formula; symmetry; case; functional; remark; A(¹¹B) principal value (smallest in magnitude) [MHz]; middle ¹¹B hyperfine tensor eigenvalue (ordered by magnitude) [MHz]; largest-magnitude principal value of the ¹¹B hyperfine tensor [MHz]; core polarisation term of the ¹¹B isotropic HFCC [MHz]
h-BN; P63/mmc; Si on B's site next to interstitial H, at the measured lattice, charge +1, spin 1/2, about Cs symmetry, nucleus: B with 3 N at 1.44 to 1.45 Å, 3.19 Å from the atom with the most spin, mean of 2 alike; hybrid DFT (HSE06); "this charge is never the stable one; in a test radical the isotropic part was over 25% off the all-electron value"; 0.16; -2.39; -3.51; -0.23